Calculated properties

crystal; symmetry; method; net magnetization [μ_B/atom]
trizinc diborate; Pnnm, No. 58; r²SCAN+rVV10; 0.0
orthorhombic perovskite zinc metagermanate; -; DFT-r2SCAN; 0.0
SnZr3HfB2N2; P63mc, No. 186; DFT-PBEsol; 0.0
rock salt zirconium(III) nitride; -; DFT-r2SCAN; 0.0